Mg6IrBi2 (P31m) | DFT (r2SCAN) | electronic density of states near the Fermi level (within about 0.4 eV) 0.359 states/eV per atom
ZrTiGe4O12 (C2), neutral O vacancy (site 3 of 6), 36-atom cell | hybrid DFT (HSE06) | theoretical max. energy gap near EF 2.886 eV | theoretical ε(lowest unoccupied) − ε(highest occupied) 2.886 eV
Mg₄TeSeCl₄ (C2/m, #12) | r2SCAN+D4 | conduction-band effective mass 0.45 m0
CrNb₄N₅(100) surface (I4/m, #87), 3.4 Å thick film | hybrid DFT (HSE06) (remark: doubtful) | net magnetization 0.30 μB per atom
InGa2AlP4 (Pmm2), neutral P-on-In antisite, 32-atom cell | DFT (LDA) (remark: doubtful) | theoretical ε(lowest unoccupied) − ε(highest occupied) 0.142 eV
Sc₃AsS₂(101̄0) surface (P3̄m1, #164), 6.4 Å thick film | DFT (LDA) | workfunction 3.83 eV
Ni₃BaP₂(100) surface (C2/m, #12), 6.6 Å thick film | r2SCAN+rVV10 | workfunction 2.44 eV
Mg4Sc3Ag (P4/mmm) | DFT (PBEsol) | ΔHf -0.08 eV atom⁻¹